With r2SCAN with half a core hole, we obtain for an O atom (neighbours Zn at 1.92 Å (which has 4 O), Zn at 2.01 Å (3 O), In at 2.07 Å (5 O), In at 2.42 Å (5 O)) in underdense amorphous InGaZnO4 of density 5.24 g/cm³ (defect-free, quenched sample 1, 1 eV broadening, energy scale calibrated to ZnO's measured peak) (remark: such values missed their lab check; a learned potential made the glass) an onset of the O K-edge absorption (where the cross-section reaches 0.25 Mb) of 531.57 eV, a centroid of the O K-edge absorption (over 528 to 548 eV) of 538.79 eV, a peak energy of the O K-edge absorption (1st of 3 peaks) of 533.5 eV, a peak energy of the O K-edge absorption (2nd of 3 peaks) of 536.7 eV and a peak energy of the O K-edge absorption (3rd of 3 peaks) of 539.7 eV.